Computed values

According to RPBE//rev-vdW-DF2, the reaction CH3CH2I* → CH2CH2I* + H* on Rh(111) precovered with 3.0 PF3 per nm² (1.01 nm² cell) (remark: further bonds break past the saddle) has an activation energy (Ea) relative to the adsorbed reactant state of 1.38 eV and a transition-state destabilization relative to the clean surface, both energies referenced to the gas (positive = less stable) of 1.26 eV.
According to r2SCAN+rVV10 on rescaled r2SCAN geometries, the bound Br–vacancy pair, with the vacancy on the Al site, in cubic CoAl (cobalt aluminide) (space group Pm-3m, No. 221) (Br next to 8 Co and 6 Al, including the vacancy's formation, Br taken from Br2 gas, removed Al referred to the pure element) (remark: not checked against measurements; run without spin, though r2SCAN would give the crystal moments) has a solution energy without ZPE correction of 5.96 eV and an impurity solution energy after r2SCAN zero-point correction of 5.97 eV.